transition-state theory on optB88-vdW//r2SCAN+rVV10 predicts that Hf(NO3)4 adsorbed on a full inhibitor layer of acetic acid (bound by AcOH + OH* → C2H3O2* + H2O; 3.4 per nm²) on amorphous SiO2 with 4.1 OH per nm² (1.45 nm² cell) (remark: not checked against measurements; one patch of a glass that a learned potential made; the slab has a lower form; with estimated vibrations) has an Arrhenius activation energy of molecular desorption at 250 °C of 1.55 eV, a log10[k_des,mol (s⁻¹)] at 150 °C of 2.0, a log10[k_des,mol (s⁻¹)] at 250 °C of 5.6 and a log10[k_des,mol (s⁻¹)] at 350 °C of 8.0.